DFT results

Cu<sub>3</sub>SSe<sub>2</sub> (P4/nmm) | DFT-LDA | volume 16.8 Å³/atom